{"formula": "Al(111) surface, no adsorbates or surface termination groups", "case": "reaction H2 → H* + H* (dissociative adsorption), 1.10 nm² supercell", "xc": "transition-state theory on r2SCAN+rVV10", "remark": "this method missed its lab check on barriers", "log10 of the gas-surface reaction rate in s⁻¹ per free site at a reactant gas pressure of 1 Torr and 100 °C": -8.0, "log10 of the gas-surface reaction rate in s⁻¹ per free site at a reactant gas pressure of 1 Torr and 200 °C": -5.4, "log10 of the gas-surface reaction rate in s⁻¹ per free site at a reactant gas pressure of 1 Torr and 300 °C": -3.7, "log10 of the gas-surface reaction rate in s⁻¹ per free site at a reactant gas pressure of 1 Torr and 400 °C": -2.5}
{"formula": "2×1-reconstructed clean Ge(001)", "case": "reaction GeH3SiH3(g) → GeH3* + SiH3* (dissociative adsorption; the two halves go to facing atoms of two dimer rows) at whichever two nearby dimer atoms give the lowest path (bare Ge and bare Ge), 2.56 nm² supercell", "xc": "transition-state theory on r2SCAN+rVV10", "remark": "this method missed its lab check on barriers", "log10 of the gas-surface reaction rate in s⁻¹ per free site at a reactant gas pressure of 1 Torr and 300 °C": 1.1, "log10 of the gas-surface reaction rate in s⁻¹ per free site at a reactant gas pressure of 1 Torr and 400 °C": 1.1, "log10 of the gas-surface reaction rate in s⁻¹ per free site at a reactant gas pressure of 1 Torr and 500 °C": 1.2, "log10 of the rate constant in s⁻¹ from the adsorbed state at 300 °C": 7.4, "log10 of the rate constant in s⁻¹ from the adsorbed state at 400 °C": 8.1, "log10 of the rate constant in s⁻¹ from the adsorbed state at 500 °C": 8.6}
{"formula": "slab of Si(110) whose top-layer atoms are each capped with one H", "case": "etch step (*Si)(*SiH)SiBr2 + HBr(g) → (*SiH)SiBr3 + *SiH (HBr breaking the Si-Si back bond; once the site has reacted with 1 HBr), cell area 1.25 nm²", "xc": "transition-state theory on r2SCAN+rVV10", "remark": "this method missed its lab check on barriers; a lower path may exist", "log₁₀[r(1 Torr, 25 °C)/s⁻¹] for reaction from the gas phase (r per free site)": -24.2, "log₁₀[r(1 Torr, 250 °C)/s⁻¹] for reaction from the gas phase (r per free site)": -12.8, "log₁₀[r(1 Torr, 600 °C)/s⁻¹] for reaction from the gas phase (r per free site)": -6.6, "log10 of the rate constant in s⁻¹ for reaction from the adsorbed state at 25 °C": -18.8, "log10 of the rate constant in s⁻¹ for reaction from the adsorbed state at 250 °C": -5.7, "log10 of the rate constant in s⁻¹ for reaction from the adsorbed state at 600 °C": 1.2}
{"formula": "(101) surface of α-cristobalite SiO2 with 4.9 Q³ silanols per nm²", "case": "reaction Ge-O-H* + TiCl4 → Ge-O-TiCl3* + HCl (next cycle's ligand exchange; following O-H* + GeCl4 → O-GeCl3* + HCl and then O-GeCl3* + H2O → O-GeCl2(OH)* + HCl and then O-GeCl2(OH)* + H2O → O-GeCl(OH)2* + HCl and then O-GeCl(OH)2* + H2O → O-Ge(OH)3* + HCl; the grafted Ge is bonded to one O of the surface), cell area 1.63 nm²", "xc": "transition-state theory on HSE06-D3(BJ)//r2SCAN+rVV10 with a CCSD(T) cluster correction", "remark": "r2SCAN+rVV10 missed its lab check on barriers", "log10 of the pseudo-first-order rate constant (s⁻¹) for reaction of a free site with the gas at 1 Torr and 100 °C": 2.4, "log10 of the pseudo-first-order rate constant (s⁻¹) for reaction of a free site with the gas at 1 Torr and 200 °C": 2.3, "log10 of the pseudo-first-order rate constant (s⁻¹) for reaction of a free site with the gas at 1 Torr and 300 °C": 2.2, "log10 of the pseudo-first-order rate constant (s⁻¹) for reaction of a free site with the gas at 1 Torr and 400 °C": 2.1, "log10 of the rate constant (s⁻¹) for reaction from the adsorbed state at 100 °C": 3.5, "log10 of the rate constant (s⁻¹) for reaction from the adsorbed state at 200 °C": 5.5}
{"formula": "(100) surface of Si0.5Ge0.5 in the 2×1 reconstruction with one Cl at each end of every dimer", "case": "etch step H(g) → H (on the site's neighbour Ge), with the surface's Si-Ge parted (the first reaction of H• near the Si-Ge back bond of (*Ge)2SiCl2; once the site has reacted with 1 Cl2), near the site: one Ge that starts bonded to Si at 2.37, Si at 2.39, Si at 2.42 and Ge at 2.47 Å, 1.22 nm² cell", "xc": "transition-state theory on HSE06-D3(BJ)//r2SCAN+rVV10 with a ωB97M-V cluster correction", "remark": "r2SCAN+rVV10 missed its lab check on barriers; another bond may react more easily; includes the strain of a crowded layer; one random arrangement of the alloy; semilocal DFT tends to lower or remove radicals' barriers; the saddle may be that of another motion", "log₁₀[r(1 Torr, 25 °C)/s⁻¹] for reaction from the gas phase (r per free site)": 2.8, "log₁₀[r(1 Torr, 250 °C)/s⁻¹] for reaction from the gas phase (r per free site)": 3.8, "log₁₀[r(1 Torr, 600 °C)/s⁻¹] for reaction from the gas phase (r per free site)": 4.4}
{"formula": "anatase TiO2(101), bare", "case": "reaction SiCl4 → SiCl3* + Cl* (dissociative adsorption), cell area 1.16 nm²", "xc": "transition-state theory on r2SCAN+rVV10", "remark": "this method missed its lab check on barriers; a barrierless path may exist", "log10 of the pseudo-first-order rate constant (s⁻¹) for reaction of a free site with the gas at 1 Torr and 200 °C": 4.4, "log10 of the pseudo-first-order rate constant (s⁻¹) for reaction of a free site with the gas at 1 Torr and 300 °C": 3.9, "log10 of the pseudo-first-order rate constant (s⁻¹) for reaction of a free site with the gas at 1 Torr and 400 °C": 3.5, "log10 of the rate constant (s⁻¹) for reaction from the adsorbed state at 100 °C": 8.3, "log10 of the rate constant (s⁻¹) for reaction from the adsorbed state at 200 °C": 9.1, "log10 of the rate constant (s⁻¹) for reaction from the adsorbed state at 300 °C": 9.6}
{"formula": "otherwise clean GaAs(001)-c(4×4)α", "case": "reaction PH3(g) + Cl* → PH2* + HCl(g) (exchange with a surface group; the molecule's H atom bonds to the surface group's Cl atom, and the rest of the molecule stays on the surface) at a surface Ga atom, a neighbouring As bears H, the dimer is the middle one of its block, 1.28 nm² cell", "xc": "transition-state theory on HSE06-D3(BJ)//r2SCAN+rVV10", "remark": "not checked against measurements; the barrier may be largely the molecule's release from another site", "log10 of the gas-surface reaction rate in s⁻¹ per free site at a reactant gas pressure of 1 Torr and 400 °C": -2.5, "log10 of the gas-surface reaction rate in s⁻¹ per free site at a reactant gas pressure of 1 Torr and 550 °C": -1.3, "log10 of the gas-surface reaction rate in s⁻¹ per free site at a reactant gas pressure of 1 Torr and 700 °C": -0.5, "log10 of the rate constant in s⁻¹ from the adsorbed state at 400 °C": 1.0, "log10 of the rate constant in s⁻¹ from the adsorbed state at 550 °C": 3.3, "log10 of the rate constant in s⁻¹ from the adsorbed state at 700 °C": 4.8}
{"formula": "amorphous Si3N4 slab bearing 4.3 NH2 and 4.3 NH per square nanometer of surface", "case": "etch step (*N)Si(OH)3 + H2O(g) → *NH + Si(OH)4(g) (H2O breaking the last Si-N back bond; once the site has reacted with 2 H2O), at the silicon atom originally bound to oxygen at 1.63, 1.64 and 1.64 Å and to nitrogen at 1.71 Å, with the 1.71 Å bond being cleaved, 1.16 nm² slab model", "xc": "transition-state theory on RPBE//r2SCAN+rVV10", "remark": "r2SCAN+rVV10 missed its lab check on barriers; its edge-sharing tetrahedra may be unusually reactive; one patch of a glass that a learned potential made; one site of one small amorphous model; the surface is metastable, as it has a lower form", "log₁₀[r(1 Torr, 25 °C)/s⁻¹] for reaction from the gas phase (r per free site)": -22.1, "log₁₀[r(1 Torr, 250 °C)/s⁻¹] for reaction from the gas phase (r per free site)": -11.8, "log₁₀[r(1 Torr, 600 °C)/s⁻¹] for reaction from the gas phase (r per free site)": -6.1}